DFT results

compound & symmetry & system & theory & result \\
\hline
V₂CrCo & No. 123 & - & DFT (LDA) & density of states N(E) averaged over approximately EF ± 0.4 eV 1.198 states/eV per atom; maximum site-projected spin moment 0.000 μB \\
MgTi2CrIr2Al2 & P-4m2 & - & DFT (LDA) & density of states N(E) averaged over approximately EF ± 0.4 eV 0.502 states/eV per atom; maximum site-projected spin moment 1.137 μB \\
In₇N₆As & No. 1 & neutral vacancy on the indium sublattice (site 1 of 7), calculated in a cell of 28 atoms & hybrid DFT (HSE06) & density of states N(E) averaged over approximately EF ± 0.4 eV 0.085 states/eV per atom \\
AgAuTe & No. 12 & sulfur at the tellurium position, 25% S doping & vdW-DF3-opt2 & density of states N(E) averaged over approximately EF ± 0.4 eV 0.184 states/eV per atom \\